At the PBEsol on rescaled r2SCAN geometries level, oxygen trapped by the aluminum vacancy in Al1 C1 V2 (space group P6_3/mmc) (remark: not checked against measurements) shows a common logarithm of the vacancy content per matrix atom that puts half of the O in O–vacancy complexes at 100 °C of -7.0, a common logarithm of the vacancy content per matrix atom that puts half of the O in O–vacancy complexes at 400 °C of -4.4 and a common logarithm of the vacancy content per matrix atom that puts half of the O in O–vacancy complexes at 800 °C of -3.2. According to r2SCAN, O trapped at a vacancy of W in W2C (space group P-31m) (remark: not checked against measurements) has a common logarithm of the vacancy content per matrix atom that puts half of the O in O–vacancy complexes at 100 °C of -18.4, a common logarithm of the vacancy content per matrix atom that puts half of the O in O–vacancy complexes at 400 °C of -10.3 and a common logarithm of the vacancy content per matrix atom that puts half of the O in O–vacancy complexes at 800 °C of -6.6. According to r2SCAN+rVV10 on rescaled r2SCAN geometries, O trapped at a vacancy of N in NbN (space group P-6m2) (remark: not checked against measurements) has a common logarithm of the vacancy content per matrix atom that puts half of the O in O–vacancy complexes at 100 °C of -85.8, a common logarithm of the vacancy content per matrix atom that puts half of the O in O–vacancy complexes at 400 °C of -47.8 and a common logarithm of the vacancy content per matrix atom that puts half of the O in O–vacancy complexes at 800 °C of -30.3.